First-principles data

Task: estimate the r2SCAN with HSE06 band edges result for a Cl dopant on an O site (Cl$_\text{O}$) in K2NiF4-type Ba$_{2}$SnO$_{4}$ (crystallographic site 4e at (0, 0, 0.16), synthesis conditions most favoring the defect) (remark: further charges may be stable).
Answer: ΔE$_{f}$(q = +1) with the Fermi energy at the VBM -1.20 eV